DFT results

| formula | space group | functional | remark | TS energy for H₂S bond scission calculated with the r2SCAN meta-GGA [eV] |
|---|---|---|---|---|
| TmNiB₄(2 1 1) surface | Pbam | DFT (r2SCAN) | on (211), S next to B and Tm, H to Tm, at a higher saddle than the lowest, with the bond at 1.45 Å | -0.131 |
| FePd₈(3 0 1) surface | I4/mmm | DFT (r2SCAN) | on (301), S next to Fe and Pd, H to Pd, at a higher saddle than the lowest, with the bond at 1.64 Å | -0.561 |